DFT results

InGaZnO4 (amorphous), In atom (bonded to 4 O and 1 H; to 5 O without the defect; 2.00 Å from the defect) at an O vacancy holding one H (charge +1; as H on metal; the missing O was bonded to 2 In and 1 Ga; nearest metals Ga at 1.9 Å, In at 2.1 Å, In at 2.7 Å, In at 3.5 Å and In at 3.6 Å) / LAK on r2SCAN geometries (remark: such values missed their lab check, which had only other elements; a learned potential made the glass; the sign means little, as η is near 1) / indium-115 quadrupolar coupling C_Q: -130 MHz